DFT results

Q: What does r2SCAN on HSE06 geometries give for a magnesium–oxygen divacancy (v_Mg–v_O) in magnesia (charge -1, spin 1/2, about C4v symmetry, nucleus: Mg with 5 O at 2.04 to 2.09 Å, with the most spin) (remark: the isotropic part lacks core polarization)?
A: The A_iso(²⁵Mg) is -21.0 MHz and the anisotropic ²⁵Mg hyperfine coupling constant b (A∥ = a + 2b) is -2.22 MHz.